r2SCAN+rVV10 predicts that a substrate-free HfO₂ film 3 cation layers thick, cut parallel to the (110) plane of the cubic Fm-3m crystal (uncovered surfaces, symmetry kept fixed) (remark: not checked against measurements; keeps its phase only while its symmetry is held; the k-mesh can miss a band edge) has a mean IE of the two faces of 4.38 eV, an average electron affinity (EA) of the top and bottom surfaces of 1.73 eV and a theoretical band-gap energy (counting any surface states) of 2.6 eV.

r2SCAN+rVV10 gives P42/nmc-phase ZrO₂ (tetragonal) (polar-phase (001) in-plane lattice, ε_∥ = +1%, this phase in its lowest-energy epitaxial orientation) an effective coordination number (ECN) of Zr of 6.1, an average bond length of Zr of 2.144 Å, an effective coordination number (ECN) of O of 3.1 and an average bond length of O of 2.144 Å.

r2SCAN meta-GGA gives the C_Si–P_Si pair in β-Si₃N₄ (charge +1, Cs symmetry, local vibrational mode: the 2nd highest of 5) a change in harmonic wavenumber when the defect's carbon-12 atom is replaced by carbon-13 of -10.7 cm^-1 and a harmonic ¹⁴N → ¹⁵N isotope shift for an N atom 1.54 Å from the defect P atom of -28.5 cm^-1.

PBEsol on r2SCAN geometries predicts that Au diffusing by the vacancy mechanism in molybdenum silicide (MoSi₂) [I4/mmm] (replacing molybdenum, paired with a vacancy on the Mo sublattice, rich limits from elemental solids or vacancy formation energy falling to zero, secondary compounds ignored) (remark: the same calculation in r2SCAN missed its lab check; may not be converged with the cell's size; an upper bound; diffusion in real samples may be far faster) has an activation energy of diffusion with equilibrium vacancies, Mo-rich of 9.67 eV and an activation energy of diffusion with equilibrium vacancies, Si-rich of 7.87 eV.

r2SCAN meta-GGA gives one additional O atom incorporated in an amorphous Ta₄N matrix (in one cell, at the most stable site, with nearby atoms Ta 2.11, Ta 2.12, Ta 2.14, Ta 2.16, Ta 2.20 Å away) (remark: a learned potential made the glass) a lowest of the three O vibrational frequencies with host atoms fixed of 390 cm^-1, a median of the three oxygen vibration frequencies in the frozen-host approximation of 486 cm^-1 and a highest of the three O vibrational frequencies with host atoms fixed of 554 cm^-1.

LAK on r2SCAN geometries predicts that an H atom (of a hydroxyl; nearest O at 1.007 and 1.61 Å; its O has Ga at 1.85 Å (which has 4 O), In at 2.16 Å (4 O)) at an O vacancy holding two H (charge +2; as one H on metal and a hydroxyl; the missing O was bonded to 2 In, 1 Ga and 1 Zn; nearest metals In at 1.6 Å, Ga at 2.4 Å, In at 2.5 Å, Zn at 2.8 Å and In at 3.7 Å) in amorphous multicomponent oxide with In, Ga and Zn cations in a mole ratio of 4:1:1 (remark: such values missed their lab check, which had only other elements; a learned potential made the glass) has a nuclear quadrupole coupling constant C_Q of ²H of 0.176 MHz and a quadrupole asymmetry parameter η of 0.14.

scalar-relativistic r2SCAN predicts that a free pair of neutral molybdenum and mercury atoms (lowest electronic state found, unrestricted calculation) has a ⟨S²⟩ at 1.5 Å of 6.01, a ⟨S²⟩ at 1.6 Å of 6.25, a ⟨S²⟩ at 1.8 Å of 12.01, a ⟨S²⟩ at 2 Å of 12.01, a ⟨S²⟩ at 2.2 Å of 12.01 and a ⟨S²⟩ at 2.4 Å of 12.01.

optB88-vdW//r2SCAN+rVV10 predicts that the reaction [C2H2N3]* + HfCp(NMe2)3 → NMe2* + [C2H2N3]Hf(C5H5)(NMe2)2 (HfCp(NMe2)3 = (cyclopentadienyl)tris(dimethylamido)hafnium) at a full inhibitor layer of 1,2,4-triazole (bound by triazole + OH* → C2H2N3* + H2O; 3.4 per nm²), less one molecule per cell, on amorphous SiO2 with 4.1 OH per nm² (1.45 nm² cell) (remark: not checked against measurements; one patch of a glass that a learned potential made; the by-product is still bonded; the slab has a lower form) has a reaction energy to the intermediate prior to byproduct loss, referenced to infinitely separated reactants of -1.18 eV.

a collision-limit estimate on PBE0-D3(BJ) gives the gas-phase reaction As(NHtBu)3 → As(NHtBu)2 + NHtBu (remark: not checked against measurements) an upper-bound log10 k(p→∞) at 200 °C, with k in s⁻¹ of -7.0, an upper-bound log10 k(p→∞) at 300 °C, with k in s⁻¹ of -2.0 and an upper-bound log10 k(p→∞) at 400 °C, with k in s⁻¹ of 1.6.

HSE06-D3(BJ)//r2SCAN+rVV10 gives the etch step (*Ge)SiCl3 + *Ge-Cl → *Ge-*Ge + SiCl4(g) (SiCl4 leaving, with a neighbour's Cl; once the site has reacted with 2 Cl2; Ge in place of three of the site's Si neighbours) on Si(100)-(2×1):Cl with one Cl on each dimer atom (A = 1.18 nm² per surface cell) (remark: not checked against measurements; includes the strain of a crowded layer) a ΔE to separated products, best site found of -1.16 eV.

HSE06 + Boltzmann transport with a constant relaxation time gives palladium antimonide (Pd₂Sb) [Cmc2₁] (geometry optimized at the r²SCAN level, axis convention a < c < b) (remark: the same calculation in r2SCAN missed its lab check on Hall coefficients for a constant mean free path; a component's sign depends on the scattering that is assumed) a 295 K ordinary Hall coeff. (low field, B along a, − for electrons, + for holes) of -15.1 ×10⁻¹⁰ m³/C, an ordinary R_H at 295 K (H ∥ b, low-field limit, negative if electron-like) of 3.07 ×10⁻¹⁰ m³/C, an initial slope dρ_H/dB of the ordinary Hall resistivity at 295 K for B ∥ c (negative if electron-like) of -6.08 ×10⁻¹⁰ m³/C and a direction-averaged ordinary low-field Hall coefficient R_H at 295 K (negative for electrons) of -6.04 ×10⁻¹⁰ m³/C.

PBEsol ΔSCF on r2SCAN+rVV10 geometries gives a surface Al atom (bonded to 5 O; 0.7 Å below the adsorbate-free surface's top heavy atom) beside reacted SiH2 (split into Si (on O) and 2 × H (on Al)) on bare α-Al2O3(0001) (coverage 0.73 per nm²) (remark: its lab check passed, but had no case like this; its calibration, in a metal, may not carry over; other products may be lower) an Al 2p3/2 binding energy (referenced to the vacuum level of the adsorbate-free surface, calibrated to one measured line) of 78.58 eV.